triclinic BiP2O6F in #2 by r²SCAN+rVV10 => cell volume per atom 12.8 A^3/atom
trigonal NbMn2C2 in #147, double counting: fixed, bands: r2scan, kelvin: 600 by r²SCAN+DMFT at 600 K with a fixed double counting => proportion of states on the magnetic ions at the poorer edge of the DMFT band gap, defined as 0 if the gap is absent or set by a broad band 0.00 %